Simulation summary

gaseous Pd(OAc)⁺ (singlet, cation of: (acetato)palladium) was studied in ωB97X-D3(BJ), where its distance between the central Pd atom and a coordinating O atom equals 1.962 Å and its angle subtended at Pd by two O atoms equals 66 °.
the gas-phase reaction [CuH]2 → 2 CuH was studied in a collision-limit estimate on PBE0-D3(BJ) (remark: not checked against measurements), where its maximum possible log10 k∞ at 200 °C, k∞ in s⁻¹ equals 1.6, its maximum possible log10 k∞ at 300 °C, k∞ in s⁻¹ equals 3.9 and its maximum possible log10 k∞ at 400 °C, k∞ in s⁻¹ equals 5.6.
Within DD-RSH-CAM, an I-on-Ge substitution in zinc blende Ge0.5Si0.5 is found to have a r_min(I–Si), charge state q = -1 of 2.63 Å and a distance of the I atom from the lattice site, charge -1 of 0.15 Å.
Within hybrid DFT (HSE06), a peroxide defect (q = +2) formed by hole self-trapping in amorphous In-Ga oxide with In:Ga = 1:5 (on atoms up to a few Å from a valence-band-edge O atom initially bound to Ga at 1.86 Å and to In at 2.03 and 2.13 Å) (remark: a learned potential made the glass; not checked against measurements, and a related check on crystals missed; a single hole may be bound too weakly; one site in one model) is found to have a correlation energy U of -0.70 eV.
the gas-phase reaction [MnBr2]2 → 2 MnBr2 was studied in PBE0-D3(BJ) (remark: not checked against measurements; a ground state's spin is unsure), where its dissociation enthalpy (T = 298 K) equals 142.6 kJ/mol and its ΔS(298 K, 1 bar) for the reaction equals 167 J/(mol K).
Within r²SCAN+rVV10, Si2Cl6 adsorbed on bare rutile TiO2(110) (coverage 0.87 per nm², intact) (remark: at best metastable, as a reacted form is lower in r2SCAN+rVV10) is found to have a slab deformation energy of 0.04 eV, a ΔE_def of the adsorbate of 0.03 eV, an interaction energy between the deformed adsorbate and the deformed surface of -0.87 eV and an adsorption energy contribution from nonlocal vdW correlation of -0.49 eV.
The reaction Hf* + F* + Zn(C2H5)2(g) → Hf(C2H5)* + ZnF(C2H5)(g) at the added Hf atom (originally bonded to 6 F) on HfF4(100) with an extra HfF4 formula unit (simulation cell with a 1.52 nm² cross-section parallel to the surface) was studied in rev-vdW-DF2//r²SCAN+rVV10 (remark: not checked against measurements), where its reaction energy of the ligand's uptake equals 1.07 eV.
The reaction Mo(C6H6)2 → Mo(C6H6)* + C6H6 on amorphous WO3 with an OH density of 4.1 nm⁻², as a model of native W oxide (supercell area 1.46 nm², p_gas = 10 Pa) was studied in transition-state theory on r²SCAN+rVV10 (remark: this method missed its lab check on sticking probabilities; a lower path may exist; a structure isn't fully relaxed; an electron probably moves on adsorption; an upper limit; from a constrained structure, not a true saddle; may be too low, as electrons probably enter the slab's coarsely sampled conduction band; one patch of a glass that a learned potential made; the adsorbed molecule is an ion; with estimated vibrations), where its lg(r_net / s⁻¹) per site, competing pathways excluded, T = 150 °C equals -2.2, its lg(r_net / s⁻¹) per site, competing pathways excluded, T = 250 °C equals 0.4, its lg(r_net / s⁻¹) per site, competing pathways excluded, T = 350 °C equals 0.9 and its lg(r_net / s⁻¹) per site, competing pathways excluded, T = 450 °C equals 0.8.
Within ωB97M-V/SMD//B3LYP-D4, Ge(SiH3)2(OH)-H + H2O (aqueous Ge-H cleavage, SiGe cluster model) (3 additional explicit water molecules, pure water, direct pathway without an adduct) (remark: this method missed its lab check; ωB97M-V's barriers for Ge and SiGe are far above those from measured etch rates) is found to have an activation free energy at 25 °C (largest rise from the reactants or any earlier minimum) of 165.7 kJ/mol and a log10 of the Eyring rate constant per bond (s⁻¹) in pure water at 25 °C of -16.2.
MoP [P-6m2] was studied in DFT (r2SCAN) (remark: not checked against measurements), where its open-sheet share of the Fermi surface area equals 85 %, its contribution of closed hole sheets to the total Fermi surface area equals 11 % and its closed electron pocket share of the Fermi surface area equals 4 %.
the gas-phase dissociation GeCl2(CO)⁻ → GeCl(CO) + Cl⁻ was studied in ωB97M-V//ωB97X-D3(BJ) (remark: not checked against measurements), where its ΔE_diss(0 K) equals 1.58 eV.
the gas-phase dissociative electron attachment e⁻ + InMe2(dmp) → InMe2⁻ + dmp (dmp: 3-dimethylaminopropyl) was studied in PBE0-D3(BJ)//ωB97X-D3(BJ) (remark: not checked against measurements), where its reaction threshold energy from thermochemistry at 0 K equals 1.92 eV.
Within ωB97M-V without VV10//ωB97X-D3(BJ), gaseous Mo(NtBu)2H2 (name: bis(tert-butylimido)dihydridomolybdenum) is found to have a net dipole moment of 2.18 D.
Within r²SCAN+rVV10, wurtzite AlN with Zn on 25% of the cation sites and Ta on 12.5% of the cation sites (stress-free, one quasi-random Al30Zn12Ta6N48 cell) is found to have a CN_eff(N) of 3.8 and an average bond length of N of 1.925 Å.
the reaction SiH2I2* → SiH2I* + I* on Si-terminated NbSi2(10-12) was studied in rev-vdW-DF2 (remark: this method missed its lab check; an adsorbate has partly split; it probably has a faster way to split), where its transition-state energy relative to the adsorbed reactant equals 0.02 eV.
neutral hydrolysis of the B-F bond of [B(OH)F2-F]⁻ in water (3 further explicit waters, in pure water, dissociative path) was studied in ωB97M-V/C-PCM//B3LYP-D4 (remark: this method missed its lab check; no saddle was found, so a constrained structure stands in for it; in ωB97M-V/SMD it lies below a neighboring minimum, so is no barrier from that side), where its G_rel of the second TS (H transfer and B–O bond formation, 25 °C, zero at the isolated reactants) equals 82.0 kJ/mol.
Within ωB97M-V//ωB97X-D3(BJ), gaseous NHSiMe3 (name: trimethylsilylaminyl radical) (remark: not checked against measurements) is found to have a first vertical ionization energy of 9.66 eV, an IP_ad (cation rearranges during geometry optimization) of 5.59 eV, an EA_vert of 1.34 eV and a first VDE of the corresponding monoanion of 2.17 eV.
Within transition-state theory on rev-vdW-DF2//r²SCAN+rVV10, the reaction N-H* + Ru(EtCp)2 → N-Ru(EtCp)* + EtCpH (Ru(EtCp)2 = bis(ethylcyclopentadienyl)ruthenium) at a full inhibitor layer of butylamine (bound by BuNH2 → C4H11N*; 1.7 per nm²), less one molecule per cell, on a-Si3N4 with 4.3 NH2/nm² and 4.3 NH/nm² (supercell area 1.16 nm², p_gas = 10 Pa) (remark: not checked against measurements; an unconfirmed saddle; its edge-sharing tetrahedra may be unusually reactive; one patch of a glass that a learned potential made; the slab has a lower form; with estimated vibrations) is found to have an Arrhenius activation energy of the surface reaction starting from the adsorbed state at 250 °C of 2.48 eV, a log10 of the forward rate constant from the adsorbed state (s⁻¹) at 250 °C of -11.0, a log10 of the reverse rate constant in s⁻¹ at 250 °C of 11.7 and a log10 of the reaction probability at 250 °C of -21.3.
an excess Sb atom dissolved in methylated organosilicate (SiCOH), one –CH3 per Si (averaged over the lowest-energy site in each cell) was studied in DFT (r2SCAN) (remark: not checked against measurements; the glass is a bond-switching model), where its E(+2/+1) - E_VBM equals 0.13 eV, its E(+1/0) - E_VBM equals 2.08 eV and its E(0/-1) - E_VBM equals 4.41 eV.
A Zr-on-C substitution in 4H-silicon carbide (site 2a, first coordination shell 4 × Si, average site–Si distance 1.89 Å) was studied in hybrid DFT (HSE06), where its zero-phonon line for hole capture in charge state +1 equals 1.64 eV, its dFC (hole capture, initial charge state +1) equals 0.35 eV, its avg. phonon energy (h⁺ capture at q = +1) equals 62 meV, its ΔEb (classical, nonradiative hole capture, q = +1) equals 1.18 eV, its Eem (radiative h⁺ capture, initial charge +1) equals 1.29 eV and its full width at half maximum of the emission band at 300 K for hole capture at charge +1 equals 0.38 eV.
isolated rhenium atom on a free-standing hexagonal BN monolayer with a quadruple vacancy, formed by removing one B atom and the three atoms bonded to it was studied in RPBE on r²SCAN+rVV10 geometries (remark: the same calculation in r2SCAN+rVV10 missed its lab check), where its most favourable site energy, adatom on the perfect sheet taken as zero equals -2.84 eV.
Within r²SCAN+rVV10, the reaction O-H* + MoOF4 → O-MoOF3* + HF at a full inhibitor layer of acetic acid (bound by AcOH + OH* → C2H3O2* + H2O; 3.4 per nm²), less one molecule per cell, on amorphous SiO2 with 4.1 OH per nm² (1.45 nm² cell) (remark: one patch of a glass that a learned potential made; the slab has a lower form) is found to have an interatomic distance between the reacting hydrogen and fluorine atoms at the transition state of 1.18 Å, an interatomic distance between the reacting molybdenum and oxygen atoms at the transition state of 2.05 Å, an interatomic distance between the reacting oxygen and hydrogen atoms at the transition state of 1.19 Å and an interatomic distance between the reacting molybdenum and fluorine atoms at the transition state of 2.17 Å.
Within ωB97X-D3(BJ), the [HCl···Si(OCH3)(OSiH3)3]‡ transition state on the gas-phase pathway to CH3OH + SiCl(OSiH3)3 (singlet path; second reactant: a molecular model of a methoxy group; surface modeled: silica) is found to have a magnitude of the imaginary vibrational frequency of 52 1/cm and a Σq_Hirshfeld (atoms of reactant 1) of -0.02 e.
Within detailed balance with unit sticking on r²SCAN+rVV10//rev-vdW-DF2, H2O/Ni(111) (remark: the same calculation in rev-vdW-DF2 missed its lab check on binding energies) is found to have a log10(k_des/s⁻¹) at 200 °C of 9.0, a log10(k_des/s⁻¹) at 300 °C of 9.9 and a log10(k_des/s⁻¹) at 400 °C of 10.5.